First-principles data

| formula | space group | case | method | m_h* (harmonic average over directions) [m₀] |
|---|---|---|---|---|
| CdZnS2 | Ima2 | -4.5% biaxial strain in the (100) plane | r2SCAN+rVV10 | 0.445 |